Simulation summary

Within DFT-r2SCAN, LiHoSe2 (R-3m) is found to have an ω_LO,max of 316 cm^-1. Within DFT-r2SCAN, sodium tripolyphosphate (C2/c) is found to have an ω_LO,max of 1246 cm^-1. molybdenum trioxide (P63/m) was studied in DFT-r2SCAN, where its ω_LO,max equals 1053 cm^-1. Within r²SCAN+U and HSE06, Ba2TaMoO6 (Fm-3m) is found to have an ω_LO,max of 700 cm^-1. CsNaTiF6 (Pbcm) was studied in DFT-r2SCAN, where its ω_LO,max equals 667 cm^-1. Fe(AsF3)2(AsF6)2 (P21/c) was studied in r²SCAN+U+rVV10 and HSE06, where its ω_LO,max equals 777 cm^-1. CaP2S6 (C2/c) was studied in DFT-r2SCAN, where its ω_LO,max equals 660 cm^-1. Zn3MnFe8O16 (P-4m2) was studied in r²SCAN+U and HSE06, where its ω_LO,max equals 635 cm^-1.